First-principles data

CoPtGeSi [P21], (100) surface, 14.4 Å film
functional: GGA-PBEsol
remark: doubtful: it includes the strain energy of another functional's geometry
surface energy: 0.97 J/m²

molybdenum phosphide (MoP) [P6̄m2], (112̄0) face, 9.7 Å film
functional: GGA-PBE
surface energy: 2.37 J/m²

CaMgS₂ [R3̄m], (112̄0) face, 3.8 Å film
functional: PET-MAD-S 1.6 (machine-learned potential)
surface energy: 0.75 J/m²

CaAg [Cmcm], (100) face, 4.1 Å film
functional: GGA-PBE
surface energy: 0.64 J/m²